Computed values

compound, space group, theory, result
Ca(NH2SO3)2·4H2O, C2/c, r2SCAN+rVV10, average Bader volume per Ca atom 11.6 Å3; average Bader volume per N atom 16.6 Å3; average Bader volume per H atom 2.2 Å3; average Bader volume per S atom 3.8 Å3; average Bader volume per O atom 16.4 Å3
Hf5BN4, I4/m, r2SCAN, real part of the dielectric constant at a wavelength of 633 nm -5.4; imaginary relative permittivity (2nk) at 633 nm 4.3